First-principles data

At the PBE+U level, BeZnS2 (space group R3m) (+3% biaxial strain in the (0001) plane, other dimensions held) shows an electron effective mass m* of 0.23 m0.

According to GGA-PBE, Ga2Al5P2As5 (space group R3m) (-3% uniaxial strain along [1-100]) has an electron effective mass m* of 0.40 m0.

At the GGA-PBE level, a 2D sheet of SbNbC2 (-2.4% uniaxial strain in its plane, at right angles to a shortest lattice vector) shows an electron effective mass m* of 0.24 m0.

According to GGA-PBEsol, sodium bismuth disulfide (NaBiS2) (space group I4_1/amd) (-2% biaxial strain in the (001) plane) has an electron effective mass m* of 0.14 m0.